Simulation summary

With scalar-relativistic ωB97M-V, we obtain for a pair of neutral Be and La atoms in vacuum (head-on impact, CM-frame energies, lowest electronic state obtained) (remark: not checked against measurements) a closest-approach distance at 1 eV of 1.969 Å, a closest-approach distance at 3 eV of 1.752 Å, a closest-approach distance at 10 eV of 1.408 Å, a closest-approach distance at 30 eV of 1.141 Å, a closest-approach distance at 100 eV of 0.838 Å and a closest-approach distance at 300 eV of 0.598 Å.
Calculations on Ru(acac)3 adsorbed on β-Si3N4(0001) with 6.0 NH2 and 6.0 NH per nm² (coverage 0.67 per nm², intact) with r2SCAN+rVV10 yield a slab deformation energy of 0.02 eV, a ΔE_def of the adsorbate of 0.06 eV, an interaction term of the adsorption energy, with adsorbate and surface in their deformed geometries of -1.06 eV and an E_ads,nl (nonlocal dispersion part of the adsorption energy) of -0.63 eV.
Calculations on Cl⁻ formation from gaseous HfCl(OH) by electron-induced ion-pair dissociation, leaving Hf(OH)⁺ with r2SCAN-D4//ωB97X-D3(BJ) (remark: not checked against measurements; the spin-orbit correction may lower a closed shell slightly too much) yield a 0 K thermochemical limit for the reaction of 8.08 eV.
With ωB97X-D3(BJ), we obtain for gaseous SnOF⁻ (singlet, anion of: fluorooxotin) a zero point energy (ZPE) of 0.090 eV.
Calculations on AlH2(CH3)* on Al-terminated RuAl(100) with r2SCAN+rVV10//rev-vdW-DF2 (remark: the same calculation in rev-vdW-DF2 missed its lab check on binding energies) yield a Gibbs adsorption energy within the harmonic approximation at 200 °C and 10 Pa of -1.28 eV, a Gibbs adsorption energy within the harmonic approximation at 300 °C and 10 Pa of -1.01 eV and a Gibbs adsorption energy within the harmonic approximation at 400 °C and 10 Pa of -0.74 eV.
With r2SCAN + transition-state theory, we obtain for hydrogen interstitial defect in a-In-Ga-O, In/Ga = 1/1 (sample #5, 180 atoms) (remark: a learned potential made the glass; the activation energy is too high, to judge by measurements) an activation energy for defect diffusion (charge +1, 100–400 °C) of 1.22 eV and a log₁₀(D₀ / cm² s⁻¹) for charge state +1, 100–400 °C of -1.2.
Calculations on a top In atom (originally bonded to 6 F) carrying 2 OCH3 (the surface has 2 F fewer) on (01-12) InF3 surface (surface unit cell of 1.17 nm²) with r2SCAN+rVV10 yield a QTAIM charge of the In atom of 2.16 e, a Q_Bader(ligands, total) of -1.23 e, an In atom outward displacement of 0.01 Å, a shortest indium–surface bond length of 2.08 Å and a number of remaining In–surface bonds of 4.
Calculations on the reaction PH3(g) → PH2* + H* (dissociative adsorption; PH2 goes to the Si atom and H to the C atom) at an atom of a step's edge and the lower terrace's nearest (bare Si and bare C) on otherwise H-covered 4H-SiC(000-1) with bilayer steps (2.62 nm² cell) with r2SCAN+rVV10 yield a d(P–Si) at the TS (bond formed) of 2.36 Å, a d(H–C) at the TS (bond formed) of 2.34 Å, a transition-state interatomic distance of the P–H bond broken in the reaction of 1.41 Å and a lower bound on the magnitude of the imaginary frequency at the transition state of 507 cm⁻¹.
Calculations on the reaction AlH* + F* + SiH4(g) → AlH2* + SiH3F(g) at a top Al atom (originally bonded to 5 F) on α-AlF3(01-12) at its fivefold-coordinated site (surface unit cell of 1.92 nm²) with rev-vdW-DF2//r2SCAN+rVV10 (remark: not checked against measurements; a state may be metastable) yield a reaction energy for uptake of the ligand of 1.04 eV.
Calculations on a shorted capacitor of wurtzite Al0.67Sc0.33N (0001) between Ti-ended TiN(111) electrodes (8 cation planes thick, ordered alloy with zigzag chains of the rarer cation, rock-salt TiN strained to fit the film, abrupt single-domain model, at the interface that the polarization points away from) with r2SCAN+rVV10 (remark: not checked against measurements; the electrode is strained by up to 5.6%) yield a number of contacts from film Sc to electrode Ti, normalized by interface area of 14.5 per nm², a minimum distance between Sc in the film and Ti in the electrode of 2.69 Å and an interatomic distance averaged over Sc(film)···Ti(electrode) contacts of 3.18 Å.
With HSE06 on r2SCAN geometries, we obtain for an In atom (neighbours O at 2.03, 2.04, 2.15 and 2.17 Å; nearest metal In at 3.07 Å; 2.57 Å from the defect) at an O vacancy (charge +1; the missing O was bonded to 2 In and 1 Zn; nearest metals In at 1.6 Å, Zn at 2.1 Å, In at 2.5 Å, In at 2.6 Å and Zn at 2.7 Å) in amorphous InZnO_x (In/Zn = 5/1) (remark: a learned potential made the glass; it may ionize in a larger cell; this form is never the stable one in HSE06) a s contribution to the local spin moment in the PAW sphere of 0.014 electrons, a p-orbital spin population in the atom's PAW sphere of 0.009 electrons and an atomic d spin population ρd within the PAW radius of 0.005 electrons.
Calculations on the point defect P_Ti in rock-salt titanium nitride with r2SCAN meta-GGA (remark: not checked against measurements) yield a diagonal component of the isotropic elastic dipole tensor, P11 = P22 = P33 (positive for lattice expansion) of -3.6 eV.
Calculations on the Σ17 (334)[1-10] symmetric tilt grain boundary in rock-salt MgO with GGA-PBEsol (remark: not checked against measurements) yield an ideal work of separation of 2.89 J/m^2.
Calculations on wurtzite ZnO with Na on 8.33% of the cation sites and Ga on 8.33% of the cation sites (stress-free, one quasi-random Zn40Na4Ga4O48 cell) with r2SCAN meta-GGA (remark: not checked against measurements) yield a stiffened longitudinal acoustic velocity along c of 6.15 km/s.
With ωB97X-D3(BJ), we obtain for gaseous B(vinyl)3 (name: trivinylborane) a B Hirshfeld charge of 0.16 e and a Hirshfeld charge on each vinyl ligand of -0.05 e.
With r2SCAN+rVV10//rev-vdW-DF2, we obtain for the reaction cyclo[CCCHCHCHCH]* + O* → cyclo[CCCCHCHCH]* + OH* on Ir(111) (remark: the same calculation in rev-vdW-DF2 missed its lab check) an activation energy relative to the separately adsorbed reactants of 1.69 eV.
With r2SCAN+rVV10, we obtain for one CH4 molecule in amorphous SiO2 (densified) (most stable site in a single supercell, center 2.91 Å from the nearest unperturbed host atom, shortest guest–host distance d(H–O) = 2.46 Å, static) (remark: the glass is a bond-switching model) a guest harm. vib. freq. (13th highest, glass fixed) of 180 cm⁻¹, a guest harm. vib. freq. (14th highest, glass fixed) of 120 cm⁻¹ and a guest harm. vib. freq. (15th highest, glass fixed) of 100 cm⁻¹.
With PBEsol on rescaled r2SCAN geometries, we obtain for an extra Cl atom in amorphous MoN (mean over cells, without zero-point energy) (remark: not checked against measurements; a site's energy may be too low, if the glass itself settled; a most stable site has a host atom moved to another place, and a lower one may have been missed; the glass itself settled at a site, which makes this unsure; a learned potential made the glass) a ΔE_sol per atom from Cl2(g) at the lowest-energy site of -1.03 eV.
Calculations on carbon [Fd-3m, #227] (tensile loading in the [111] direction, uniaxial stress state) with r2SCAN meta-GGA yield a true tensile stress at 1% strain of 11.9 GPa, a true tensile stress at 2.5% strain of 28.3 GPa, a true tensile stress at 5% strain of 51.5 GPa, a true tensile stress at 7.5% strain of 69.3 GPa, a true tensile stress at 10% strain of 81.4 GPa and a true tensile stress at 12.5% strain of 86.4 GPa.
With HSE06 on r2SCAN geometries, we obtain for an O atom (bonded to 2 In, 1 Ga and 1 Zn; 2.45 Å from the defect) at interstitial H (charge +1; as a hydroxyl; nearest metals Ga at 2.6 Å, In at 2.6 Å, In at 2.6 Å, In at 3.0 Å and Zn at 3.2 Å) in amorphous In-Ga-Zn-O (In:Ga:Zn = 3:1:1) (remark: such values missed their lab check; a learned potential made the glass) an electric quadrupole coupling constant C_Q of the O-17 nucleus of 3.18 MHz.
Calculations on the (100) surface of Ni2Si [Pnma] (outer planes as cut: Ni/Si/Si/Ni at depths of 0.0/0.2/0.6/0.8 Å, axes: 5.0 × 3.7 × 7.0 Å) with rev-vdW-DF2 (remark: not checked against measurements) yield a workfunction of 4.82 eV. In the lab, Ni2Si (Pnma) shows a work function of 4.9 eV.
With RPBE on r2SCAN+rVV10 geometries, we obtain for single Al atom on freestanding GaSe monolayer with one Se vacancy in the top Se layer (remark: the same calculation in r2SCAN+rVV10 missed its lab check; may not be converged) an energy of the transition state for crossing the sheet, with the free atom as zero of -0.21 eV and an energy relative to an adatom on the pristine sheet at the transition state for passing through of 0.36 eV.
Calculations on the reaction NbF2Cl2(g) + e⁻ → NbFCl2⁺(g) + F(g) + 2e⁻ with r2SCAN-D4//ωB97X-D3(BJ) (remark: not checked against measurements) yield a 0 K thermochemical limit for the reaction of 13.73 eV.
Calculations on thermal atomic layer deposition of IrSi from sequential IrH(PF3)4 and SiH3Cl pulses on the silicon-terminated IrSi(011) surface (lattice parameters b < a < c) (doses: 10 Pa for 2 s then 100 Pa for 10 s, with 5 s purges) with a mean-field microkinetic model on r2SCAN+rVV10//rev-vdW-DF2 (worse than guessing on published processes) (remark: this model missed its lab check; growth from the precursor alone may be false; saturation is unsure, as dense layers rebuild the surface; no growth of IrSi, with solid SiP favoured; that may be false, as this functional puts deposition too far uphill) yield a net number of Ir atoms deposited per unit area per cycle at 300 °C of 0.00 atoms/nm² and a net number of Si atoms deposited per unit area per cycle at 300 °C of 0.00 atoms/nm².
With ωB97M-V//ωB97X-D3(BJ), we obtain for the gas-phase dissociative ionization e⁻ + GeF4(PMe3) → GeF3(PMe3) + F⁺ + 2 e⁻ (remark: not checked against measurements) a 0 K thermochemical limit for the reaction of 22.60 eV.
Calculations on a single Ru adatom at a B step (with a triangular microfacet), with Zn in every third site of its edge, of Ru(0001) with transition-state theory on r2SCAN+rVV10 with PBEsol's prefactor (remark: this method missed its lab check on barriers; the program warned about an electronic state; functionals disagree on its spin; the slab's magnetism may be an artefact; the added element's arrangement is assumed) yield a terrace hopping rate per path at 25 °C of 96 s⁻¹, a terrace hopping rate per path at 100 °C of 13000 s⁻¹, a terrace hopping rate per path at 250 °C of 3.3e+06 s⁻¹ and a terrace hopping rate per path at 400 °C of 7.2e+07 s⁻¹.
Calculations on CH2C(C)NCHC* + O* → CHC(C)NCHC* + OH* on Ni(111) with rev-vdW-DF2 (remark: not checked against measurements) yield a reaction energy at infinite separation of the adsorbed species of 0.31 eV.
Calculations on a pair of neutral Ga and Kr atoms in vacuum (energetically most favorable electronic state identified) with scalar-relativistic r2SCAN yield a HOMO energy at 1.2 Å of -2.37 eV, a HOMO energy at 1.3 Å of -2.41 eV, a HOMO energy at 1.4 Å of -2.45 eV, a HOMO energy at 1.5 Å of -2.48 eV, a HOMO energy at 1.6 Å of -2.51 eV and a HOMO energy at 1.8 Å of -2.58 eV.
With PBE0-D3(BJ), we obtain for the gas-phase reaction Zr(NHEt)(NMe2)3 → ZrH(NMe2)3 + HN=CHMe an absolute wavenumber of the transition state's imaginary normal mode of 127 cm⁻¹, a C-H distance of the breaking bond at the TS of 2.088 Å, a Zr-N distance of the breaking bond at the TS of 2.413 Å and a forming Zr-H bond length in the transition state of 1.956 Å.
Calculations on the gas-phase dissociation Cu(acac)(NCMe) → Cu(NCMe) + acac (NCMe: acetonitrile, acac: acetylacetonato) with PBE0-D3(BJ)//ωB97X-D3(BJ) (remark: not checked against measurements) yield a bond dissociation energy D_0 of 4.08 eV.
With r2SCAN meta-GGA, we obtain for one oxygen atom introduced into the amorphous Al60Ti40 structure (in the deepest energy well of each simulation box, averaged over boxes) (remark: a learned potential made the glass) a distance from O to the nearest host atom of 1.95 Å and a coordination number of O of 4.7.
Calculations on the aqueous cleavage of the Si-O bond of SiF3-OSi(OH)3 (a cluster model of SiO2) by F⁻ (3 further explicit waters, etchant at 1 mol/L, associative path) with PBE0-D3(BJ)/SMD//B3LYP-D4 (remark: this method missed its lab check) yield a ΔG(separated reactants → reactant complex) at 25 °C of 12.8 kJ/mol, a Gibbs free energy at 25 °C of adduct intermediate Int1 referenced to the infinitely separated reactants of -38.9 kJ/mol, a Gibbs free energy change ΔG on going from the separated reactants to the second TS (Si–O bond formation) at 25 °C of -7.4 kJ/mol, a second-intermediate free energy referenced to the free reactants (adduct, 25 °C) of -23.0 kJ/mol, a free energy of the third transition state (3 hydrogen transfers) relative to the isolated reactants at 25 °C of 4.0 kJ/mol and a ΔG(separated reactants → adduct IM3) at 25 °C of -4.4 kJ/mol.